Simulation summary

Sn2PtSe3S3 (P1) was studied in r²SCAN+rVV10, where its formation energy from the elements equals -0.53 eV atom⁻¹.
Ag1 Au2 Nb1 (P4/mmm) was studied in DFT-r2SCAN, where its bulk resistivity at room temperature equals 14.9 uOhm cm.